Computed values

[r²SCAN] W6GeSi (Pmma): ρ = 16.39 g/cm³, energy above the convex hull of competing phases = 36 meV atom⁻¹, energy of cohesion = 7.07 eV per atom, density of states at the Fermi energy = 0.21 per eV per atom
[r²SCAN] PbSc2O4 (Pnma): enthalpy of formation = -3.0 eV per atom
[r²SCAN] Li4Zn3S5(11-20) surface (R3m, rhombohedral): specific surface energy = 0.5 J m-2
[GW (G0W0@r2SCAN)] Sr3Mg2As2Se2 (R-3m, rhombohedral), start: r²SCAN: calculated bandgap = 2.8 eV
[r²SCAN] LaMgZnTaO6(120) surface (P4_2/n, tetragonal): specific surface energy = 1.5 J m-2
[r²SCAN] Ti2MoSi (F-43m, cubic): enthalpy of formation = -0.3 eV per atom
[HSE] Li2Mg3ZrO6 (C2/m, monoclinic): calculated bandgap = 6.3 eV
[r²SCAN] Cd2Nb2O7 (Fd-3m, cubic): calculated bandgap = 2.6 eV